Simulation summary

PdAs4 in P21/c by r²SCAN => net magnetic moment μ 0.00 μB/atom
Hf2Si3 in No. 59, NSP calculation by r2SCAN+rVV10 => average volume per atom 16.4 Å³ per atom
SrTa2H6 in No. 9 by r²SCAN => formation energy from the elements -0.35 eV/atom
Ag2ZnSnS3 in No. 1 by r2SCAN+rVV10 => calculated bandgap 0.97 eV
HfTi5Cr6Ge6 in No. 38, double counting: fixed, bands: pbesol, kelvin: 600 by PBEsol+DMFT at 600 K with a fixed double counting => relative DMFT spectral weight of the magnetic ions at the poorer gap edge (taken as 0 for no gap or a gap set by a wide band) 0.00 %
Nb2MnCoSi2 in Pmc21 by r²SCAN => energy gain of noncollinear order over the lowest collinear state 0.0 meV per magnetic atom, non-collinear energy gain ΔE at fixed cell and atomic positions 0.0 meV per magnetic atom, stabilisation energy of non-coplanar magnetic order with respect to the lowest-energy planar or collinear order 0.0 meV per magnetic atom, E(trial's own order) − E(lowest order found, collinear or not) 0.0 meV per magnetic atom, net magnetisation per magnetic atom with non-collinear spins allowed 0.00 μB, magnetisation with non-collinear order allowed 0.00 T
T2-MgAl2C2 by r2SCAN+rVV10 => net magnetic moment μ 0.00 μB/atom
Mg2ZnO3 in No. 160 by AFQMC on cohesion (with the RPA's size correction) => AFQMC atomization energy per atom 4.62 eV/atom, correlation fraction of the cohesive energy (E_coh^corr/E_coh) 32 %
Ba3NF3 in P21/m, (40-1) surface by r²SCAN (remark: perhaps lowered by a distortion) => surface energy σ 0.27 J/m2
tetragonal CsN3 by r2SCAN+rVV10 => average volume per atom 21.0 Å³ per atom
CaCuNiTe3 in No. 156 by r²SCAN (remark: the magnetic order is undecided) => site magnetic moment (max.) 1.15 μB, net magnetization 0.00 T, absolute spin polarisation at the Fermi level 0.00 %, energy of the lowest non-ferromagnetic order relative to the ferromagnetic state -3 meV per magnetic atom
Fe3B2 in No. 127 by r²SCAN => formation energy from the elements -0.26 eV/atom
CuCoVO4 in No. 63 by r2SCAN+U+rVV10 => D_calc 5.15 g/cm^3, energy relative to competing phases 4 meV atom⁻¹
VO in No. 221 by r²SCAN => net magnetic moment μ 0.04 μB/atom
MnCo3Ni4Ge4 in No. 58 by r²SCAN => shear modulus 48 GPa, modulus of elasticity in tension 130 GPa
LaMnCoSi2(103) surface in No. 129 by r²SCAN => surface energy σ 1.30 J/m2
Ca2TiSe4 in No. 12 by r²SCAN => net magnetic moment μ 0.00 μB/atom
Cs3BiTe3(100) surface in No. 198 by r2SCAN+rVV10 => ionisation energy 3.98 eV
NaPb in No. 166 by r2SCAN+rVV10 => formation energy from the elements -0.17 eV/atom; vs experimental value: NaPb (I41/acd): formation enthalpy -11 kcal/mol (298 K)
Hf2V2C3 in C2/m, (31-1) surface by r²SCAN => E_vac − EF 3.93 eV
PIO4 in No. 82 by AFQMC on cohesion (with the RPA's size correction) => AFQMC atomization energy per atom 3.99 eV/atom, correlation fraction of the cohesive energy (E_coh^corr/E_coh) 58 %
MnScO3 in No. 160 by r²SCAN => spin-spiral stabilization energy relative to the most stable collinear configuration 8.5 meV per magnetic atom, spin rotation per unit length along the spiral propagation direction 359 ° per nm, real-space periodicity of the spiral magnetic order 10 Å, departure from collinearity between the closest mutually rotated neighbouring moments in the spiral 60 deg
BaVF4 in Cmc21 by r2SCAN+U, at 0 K, by one route => spontaneous electric polarisation (Ps) 9.1 μC cm⁻²
Pt2TeSe4 in No. 6 by r2SCAN+rVV10 => formation energy from the elements -0.36 eV/atom
LiCa2NiN2 in P42/mnm by r²SCAN => site magnetic moment (max.) 0.73 μB, net magnetization 0.13 T, energy of the lowest non-ferromagnetic order relative to the ferromagnetic state 2 meV per magnetic atom
TiSbCO5 in No. 12 by r2SCAN+U+rVV10 => formation energy from the elements -1.99 eV/atom
Li24Zr6O19(O2)5 in P1, start: r²SCAN by GW (G0W0@r2SCAN) => calculated bandgap 5.46 eV
Nb2VSe8S(001) surface in No. 11 by r2SCAN+rVV10 => surface energy σ 0.23 J/m2
Li2BaTe2 in No. 164 by r2SCAN+rVV10 => formation energy from the elements -1.54 eV/atom
La3CuO5 in No. 194 by r²SCAN => formation energy from the elements -2.86 eV/atom
ordered Ge0.75Si0.25O2 in No. 65 by HSEsol => calculated bandgap 4.74 eV
LuAlB2O6 in C2/c by r²SCAN => bulk modulus B0 232 GPa